Calculated properties

PBE+D3(BJ) gives a sheet of TiS2 (space group P-3m1) (1 layer) an average DOS within approximately ±0.2 eV of the Fermi level of 0.148 states/eV per atom.
DFT-PBE gives the (100) surface of Hf3C2N (space group C2/m) (13.7 Å film) an average DOS within approximately ±0.2 eV of the Fermi level of 0.225 states/eV per atom.
rVV10 predicts that a (101̄0)-oriented surface of TiMoN₂ (space group P3̄m1) (4.9 Å slab) has an average DOS within approximately ±0.2 eV of the Fermi level of 0.499 states/eV per atom.
DFT-PBEsol gives a (101̄0)-oriented surface of MoN (space group P6₃/mmc) (4.9 Å slab) an average DOS within approximately ±0.2 eV of the Fermi level of 0.504 states/eV per atom.
DFT-r2SCAN gives the (111) surface of Cu (space group Fm-3m) (4.2 Å film) an average DOS within approximately ±0.2 eV of the Fermi level of 0.334 states/eV per atom.
PBE+D3(BJ) predicts that a sheet of 2H-LaBr2 (space group P63/mmc) (1 layer) has an average DOS within approximately ±0.2 eV of the Fermi level of 1.486 states/eV per atom.
DFT-PBE gives a (101̄0)-oriented surface of HfSi (space group P6₃/mmc) (12.9 Å slab) an average DOS within approximately ±0.2 eV of the Fermi level of 0.267 states/eV per atom.
DFT (LDA) gives CoCuGeSi (space group Pmn21) an average DOS within approximately ±0.2 eV of the Fermi level of 0.369 states/eV per atom.
DFT (LDA) predicts that a (0001)-oriented surface of Li₂AuP (space group P6₃/mmc) (3.9 Å slab) has an average DOS within approximately ±0.2 eV of the Fermi level of 0.053 states/eV per atom.
DFT-PBEsol gives a (112̄0)-oriented surface of ZrMoN₂ (space group P6̄m2) (7.4 Å slab) an average DOS within approximately ±0.2 eV of the Fermi level of 0.607 states/eV per atom.
PBE+D3(BJ) predicts that a two-dimensional crystal of 4H-NbSe₂ (thickness of 3 layers) has an average DOS within approximately ±0.2 eV of the Fermi level of 0.862 states/eV per atom.
DFT-PBE gives LiMg₂Sn (space group Cm) an average DOS within approximately ±0.2 eV of the Fermi level of 0.329 states/eV per atom and a mean Fermi speed of 9.018 10⁵ m/s.
DFT-PBEsol gives a (100)-oriented surface of rutile CrO₂ (8.8 Å slab) an average DOS within approximately ±0.2 eV of the Fermi level of 0.373 states/eV per atom, a spin polarization near the Fermi level of 99.90 % and a largest on-site spin moment of 2.212 μ_B.
DFT-r2SCAN gives a (010)-oriented surface of ordered NbAs₀.₅P₀.₅ (space group Imm2) (8.5 Å slab) an average DOS within approximately ±0.2 eV of the Fermi level of 0.643 states/eV per atom.
DFT-PBE predicts that L12 FePd₃ (space group Pm3̄m) has an average DOS within approximately ±0.2 eV of the Fermi level of 0.848 states/eV per atom, a mean Fermi speed of 3.093 10⁵ m/s, a spin polarization near the Fermi level of -46.80 % and a largest on-site spin moment of 3.300 μ_B. In experiments on it, the ordered moment is 3.1 μB (ordered, for Fe).
rVV10 gives a (112̄0)-oriented surface of ordered NiP₀.₅As₀.₅ (space group P6̄m2) (5.2 Å slab) an average DOS within approximately ±0.2 eV of the Fermi level of 0.674 states/eV per atom.